Computed values

1. InGaZnO4 with an amorphous structure, nearest metal to an H on metal at an O vacancy holding one H (charge -1; with two electrons trapped on metals): LAK on r2SCAN geometries (remark: such values missed their lab check; a learned potential made the glass; most sites may ionize in a larger cell; some sites include a lasting rearrangement of the glass; most sites are probably less stable than at charge +1) ⁷¹Ga QCC magnitude (C_Q), avg. of 18 sites where the metal is Ga 21.3 MHz, ⁷¹Ga QCC magnitude (C_Q), min. of 18 sites where the metal is Ga 7.9 MHz, greatest absolute value of e²qQ/h (C_Q) for ⁷¹Ga among 18 such sites occupied by gallium 34.4 MHz, ⁷¹Ga NMR C_Q magnitude spread (1σ, 18 sites where that atom is Ga) 7.3 MHz, size of the quadrupole coupling C_Q of ⁷¹Ga (mean over the 11 sites where it's bonded to 3 O and 1 H) 20.4 MHz, size of the quadrupole coupling C_Q of ⁷¹Ga (mean over the 6 sites where it's bonded to 4 O and 1 H) 23.3 MHz